Calculated properties

According to DFT-PBEsol, monoclinic intermetallic Ru2Co3Ni2(010) surface in Cm (8.9 Å film) (remark: doubtful) has a work function of 4.97 eV. According to DFT-r2SCAN, the (110) surface of Hf2Ru in P4/mmm (9.1 Å film) has a work function of 4.15 eV. According to HSE12, tetragonal intermetallic FeCu8(100) surface in I4/mmm (7.6 Å film) (remark: not the ground state) has a work function of 4.40 eV. At the DFT-HSE06 level, a (10-10) film of VMoSi (about 12 Å thick (on the ordered crystal's own axes), with Hf for the outermost V) shows a work function of 4.58 eV.